DFT results

RPBE on rescaled rev-vdW-DF2 geometries gives outward migration of N at the Si-terminated (021) surface of C49-TiSi₂ (axes a < c < b, 1.2 N atoms/nm², from its most stable site up to 2.37 Å deep to that on the surface) (remark: not checked against measurements; the real surface would probably be partly covered by its own adatoms) an overall barrier (without zero-point energy) of 0.84 eV.